r²SCAN+rVV10 gives RaGa2Po4 [I422] an energy above hull of 6 meV/atom, a cohesive energy of 3.17 eV/atom, a density of 7.37 g/cm³ and a formation energy with spin-orbit coupling of -0.583 eV/atom. r²SCAN+rVV10 gives francium silver plutonium selenide (FrAgPuSe3) [Cmcm] a mean electron effective mass of 9.00 electron masses. DFT (r2SCAN) gives the Co-Ni compound Co4Ni5 [I4/mmm] a net magnetic moment of 1.2 μB per atom. r²SCAN+rVV10 predicts that C16H19NO3 [P-1] has an energy above hull of 234 meV/atom, a cohesive energy of 4.78 eV/atom and a density of 1.36 g/cm³. DFT (r2SCAN) gives palladium gold arsenide (Pd8Au2As) [P4/mmm] a states at the Fermi level of 0.65 per eV per atom. r²SCAN+rVV10 shifted to the HSE06 gap predicts that Cs2AgHCl6 [P42/mnm] has a refractive index at long wavelengths of 2.07, an electronic permittivity of 4.29, a refractive index at 589 nm of 2.70, a birefringence at long wavelengths of 0.108, a birefringence at 589 nm of 0.017 and an onset of direct absorption at 1 per μm of 2.17 eV. DFT (r2SCAN) gives Cr2Rh8Pt [C2/m] a volume of 14 Å³ per atom. DFT (r2SCAN) gives La4GeBi [C2/c] a mean Bader charge (La) of 0.82 e, a mean Bader charge (Ge) of -1.58 e and a mean Bader charge (Bi) of -1.70 e.